Compound; System; Theory; Remark; Result
methyl-functionalized amorphous SiO2 (model of SiOCH) with 2.8 Si-CH3/nm² and 1.4 OH/nm²; "reaction C5H9O2* + H2 → tBuCOOH + H* at a full inhibitor layer of pivalic acid (bound by tBuCOOH + OH* → C5H9O2* + H2O; 0.7 per nm²), 1.45 nm² supercell, gas pressure 10 Pa"; transition-state theory on ωB97M-V//r2SCAN+rVV10; "r2SCAN+rVV10 missed its lab check on layers' densities and losses; one patch of a glass that a learned potential made; the slab may have a lower form"; "Arrhenius Ea of the reaction from the adsorbed state at 250 °C 1.96 eV; log10 of the forward rate constant from the adsorbed state (s⁻¹) at 250 °C -9.8; log10(k_−1/s⁻¹) for the reverse step at 250 °C 2.6; log10 of the reactive sticking coefficient at 250 °C -21.6"
OH- and NH-terminated β-Si3N4(0001) (6.0 OH/nm², 6.0 NH/nm²); reaction O-H* + Ru(cymene)(chd) → O-Ru(cymene)(chd·H)* (Ru(cymene)(chd) = (1,3-cyclohexadiene)(p-cymene)ruthenium), 1.50 nm² supercell, gas pressure 10 Pa; transition-state theory on optB88-vdW//r2SCAN+rVV10; "r2SCAN+rVV10 missed its lab check on sticking probabilities; a lower path may exist; the slab has a lower form"; "Arrhenius Ea of the reaction from the adsorbed state at 250 °C 1.38 eV; log10 of the forward rate constant from the adsorbed state (s⁻¹) at 250 °C -0.2; log10(k_−1/s⁻¹) for the reverse step at 250 °C 5.5; log10(r_fwd / s⁻¹) per site at 250 °C, reverse reaction neglected -5.9"